First-principles data

Crystal & Symmetry & Case & Theory & Remark & Result \\
\hline
Al₂In₂N₃P & Cm & - & LDA & doubtful: it includes the strain energy of another functional's geometry & ΔHf -0.62 eV/atom \\
CaMgIn & P4/nmm & at 3 GPa & PBEsol & - & lowest zone-centre optic mode frequency (negative when imaginary) 74.88 cm^-1 \\
Mo3WN4 & P-6m2 & +1.6% uniaxial strain along [11-20], other dimensions held & r2SCAN & - & electronic density of states near the Fermi level (within about 0.2 eV) 0.517 states/eV per atom; E_strain 4.999 meV per atom; longitudinal stress in uniaxial tension (+) or compression (−) 9.638 GPa \\
LaPtP & I41md & - & vdW-DF-cx & - & electronic density of states near the Fermi level (within about 0.2 eV) 0.453 states/eV per atom \\
ordered Sr₂As₀.₅P₀.₅ & Cmcm & - & PET-OMAD-S (machine-learned potential) & - & Voigt–Reuss–Hill shear modulus 24.62 GPa; polycrystalline Young's modulus (Hill) 58.71 GPa; isotropic Poisson ratio (VRH) 0.192; longitudinal wave velocity of the polycrystalline aggregate 3.965 km/s; isotropic aggregate VS 2.447 km/s; elastic-constant Debye temperature TD 256.6 K \\
rhombohedral KNbO3 & R3m & +2% biaxial strain in the (0001) plane, other dimensions held & r2SCANh & - & theoretical bandgap 3.75 eV \\
NiSn₃N & Cmcm & - & PET-OMat-S (machine-learned potential) & - & bulk elastic modulus 86 GPa \\
ordered CGe₀.₄Si₀.₆ & Imm2 & - & PBEsol & - & atomic volume 11.8 Å^3/atom \\
PtMo & P4/mmm & - & r2SCAN & - & bulk elastic modulus 296 GPa \\
HgRuZr₂ & P4/mmm & - & LDA & - & theoretical bandgap 0.00 eV \\
Zn₂CuPd & Fm3̄m & - & rSCAN & - & electronic density of states near the Fermi level (within about 0.2 eV) 0.291 states/eV per atom; ⟨vF⟩ 11.82 10⁵ m/s \\
In₂Ca₂S₅ & P3̄m1 & under biaxial strain of +0.8% in the (0001) plane & PET-MAD-S 1.6+D3(BJ) (machine-learned potential) & - & atomic volume 25.1 Å^3/atom \\